First-principles data

When interstitial Ni in 4H-SiC (P63mc) (in its lowest form at each charge) is calculated with hybrid DFT (HSE06) (remark: not checked against measurements), the relaxation volume (charge 0) is 8.3 Å³, the slope of the formation energy with tensile biaxial strain in the (001) plane (charge 0) is -216 meV/% and the slope of the formation energy with tensile strain under uniaxial stress along [100] (charge 0) is -86 meV/%.